compound & space group & case & method & remark & result \\
\hline
trigonal ZrSnSe$_{4}$ & P-3m1, No. 164 & +2.4% biaxial strain in the (0001) plane, other dimensions held & PBE+D3(BJ) & doubtful: the gap is so narrow that the bands may be inverted & directional harmonic mean hole mass ⟨1/m$_{h}$*⟩⁻¹ 0.456 m_e \\
Cu3TaTe3Se & R3m & -2.4% biaxial strain in the (10-10) plane & PET-OMat-S+D3(BJ) (machine-learned potential) & - & V/N 23.0 Å³/atom \\